Computed values

compound, system, theory, remark, "TS energy shift, covered minus clean surface, gas-referenced [eV]"
dissociation of adsorbed H₂ into 2 H adatoms on Mo(110) with (CH₃)₃CN preadsorbed at 1.7 nm⁻², periodic surface cell of 1.75 square nanometres, optB88-vdW//rev-vdW-DF2, the same calculation in rev-vdW-DF2 missed its lab check on clean surfaces' barriers; the clean surface's cell may differ in width, 0.01
N₂H₄* → 2 NH₂* on Cp-precovered Ru(0001) (1.3 Cp/nm²), periodic surface cell of 1.59 square nanometres, RPBE//rev-vdW-DF2, the clean surface's cell may differ in width, 0.39
reaction RhCp(CO)2* + H* → Rh(CO)2* + CpH* on Rh(111) precovered with 5.1 H per nm², periodic surface cell of 1.57 square nanometres, rev-vdW-DF2, "this method missed its lab check on clean surfaces' barriers; the clean surface's value is doubtful; only an estimate, as no saddle converged; the clean surface's cell may differ in width", 1.43